Calculated properties

1. Sc2 Te3 in Fddd, #70: HSE06 hybrid DFT theoretical band gap 0.67 eV
2. ordered Zr$_{0.6}$Ti$_{0.4}$N in Immm, #71, (0 1 0) surface, 4.4 Å slab: SOGGA theoretical band gap 0.00 eV
3. Al1 Au1 Ta2, (110)-oriented film, ca. 8 Å thick, outermost aluminum exchanged for gallium: r2SCAN meta-GGA theoretical band gap 0.00 eV
4. ordered CsCuS$_{0.5}$Se$_{0.5}$ in Amm2, #38: HSE06 hybrid DFT theoretical band gap 2.76 eV
5. Co2 Ga1 Y2 in Cmmm, #65, (1 0 0) surface, 3.7 Å slab: HSE06 hybrid DFT theoretical band gap 0.00 eV
6. Cu2 La1 P2 in I4/mmm, #139, (1 0 0) surface, 7.7 Å slab: r2SCAN meta-GGA theoretical band gap 0.00 eV
7. Ba3 Cu2 Pd2 in C2/m, #12, (0 1 0) surface, 6.6 Å slab: HISS theoretical band gap 0.00 eV
8. Hg6ZnCd5Se4Te8 in Fmm2: r2SCAN meta-GGA (remark: doubtful: the gap is so narrow that the bands may be crossed or inverted) theoretical band gap 0.10 eV
9. ordered Mg$_{0.5}$Cd$_{0.5}$Zr$_3$ in Cmmm, #65: OFR2 theoretical band gap 0.00 eV
10. Al1 Ir2 Mg2 in Immm, #71, (0 1 0) surface, 8.3 Å slab: GGA-PBEsol theoretical band gap 0.00 eV
11. ordered Ta$_3$W$_{0.5}$Mo$_{0.5}$ in I4/mmm, #139: r²SCAN+SOC theoretical band gap 0.00 eV
12. Ta2WB2, (100) film, about 12 Å thick (on the ordered crystal's own axes): HSE06 hybrid DFT theoretical band gap 0.00 eV
13. Sc3RhGaAl2Sn2 in Amm2, (010) surface, 12.0 Å film: r2SCAN meta-GGA theoretical band gap 0.00 eV
14. KPbF2Br in Cmcm, (100) surface, 11.9 Å film: vdW-DF-cx theoretical band gap 3.89 eV
15. Se4 Sn2 Te2 Ti1 in C2/m, #12: rev-vdW-DF2 theoretical band gap 0.00 eV
16. As2 La1 Mg2 in P$\bar{3}$m1, #164: HSE06 hybrid DFT theoretical band gap 0.00 eV